WC predicts that the (010) surface of WRh2 (space group Pnma) (4.3 Å film) has an E_vac − EF of 4.80 eV.
r²SCAN predicts that substitutional lithium on the copper site (Li_Cu) in Al3Cu2Ba (space group #191) (1 out of 12) has a substitutional energy of 0.02 eV.